DFT results

LaNiBi (F-43m)
functional: HSE
calculated E_gap: 0.59 eV